formula & space group & system & method & remark & result \\
\hline
monoclinic ZrO2 & P21/c & Ge on Zr's site next to Sr on Zr's site, charge -1, spin 1/2, about C1 symmetry, nucleus: O with 3 Zr at 2.05 to 2.18 Å, 2.72 Å from the atom with the most spin & DD-PBE0 on HSE06 geometries & this charge is never the stable one & a_iso(¹⁷O) -2.48 MHz; ¹⁷O anisotropic hfi parameter (A∥ − a)/2 -2.65 MHz; integrated spin magnetization in the atom's Voronoi volume 0.014 electrons \\
α-Al2O3 & R-3c, rhombohedral & Ga–vacancy complex (Ga_Al–V_O), charge -1, spin 1/2, about C1 symmetry, nucleus: O with 4 Al at 1.85 to 2.01 Å, 2.95 Å from the atom with the most spin & r2SCAN on HSE06 geometries & in a test radical the isotropic part was over 25% off the all-electron value & a_iso(¹⁷O) -38.0 MHz; ¹⁷O anisotropic hfi parameter (A∥ − a)/2 -3.79 MHz \\
quartz-type GeO2 & - & Hf–P complex (Hf_Ge–P_Ge), charge 0, spin 1/2, about C1 symmetry, nucleus: O with 1 P at 1.53 Å and 1 Hf at 2.23 Å, 2.63 Å from the atom with the most spin & DD-PBE0 on HSE06 geometries & this charge is never the stable one & a_iso(¹⁷O) -122 MHz; ¹⁷O anisotropic hfi parameter (A∥ − a)/2 -10.2 MHz; ¹⁷O quadrupole coupling constant -4.60 MHz; integrated spin magnetization in the atom's Voronoi volume 0.098 electrons \\
tetragonal SrTiO3 & I4/mcm, tetragonal & Ag substitutional on Ti, charge -1, spin 1, about C1 symmetry, nucleus: O with 1 Ti at 1.88 Å, 1 Ag at 2.08 Å and 4 Sr at 2.59 to 2.92 Å, 2.08 Å from the atom with the most spin, mean of 3 alike & HSE06 & some of the distortion may be the host's own & a_iso(¹⁷O) -39.9 MHz; ¹⁷O anisotropic hfi parameter (A∥ − a)/2 -14.7 MHz; ¹⁷O quadrupole coupling constant -4.77 MHz; EFG asymmetry parameter η 0.05; integrated spin magnetization in the atom's Voronoi volume 0.171 electrons; l = 0 projected spin population in the atom's PAW sphere 0.011 electrons \\